Calculated properties

## pair of bare Cu(111) and, as its reference, amorphous SiO2 with 4.1 OH/nm², initial uptake of AlCl3 after the inhibitor (dimethylamino)trimethylsilane (100 Pa; a layer with a one-molecule gap in each cell wherever it stays), precursor at 10 Pa
transition-state theory on r2SCAN+rVV10 (no better than guessing on published processes) results
remark: this method missed its lab check on sticking probabilities; first steps on ideal surfaces, not a film's selectivity; one patch of a glass that a learned potential made; the limits are for a further step that takes 1 s or no time; the reference surface relaxed to a lower form; the slab has a lower form; this approach missed its lab check on selectivity; uptake on Cu(111) may be too high; uptake on SiO2 may be too high
lower estimate of log10 of the relative uptake rate, Cu(111) vs. SiO2, at T = 250 °C: -1.7
orders of magnitude by which uptake on Cu(111) is faster than on SiO2 at 250 °C, upper limit: 0.0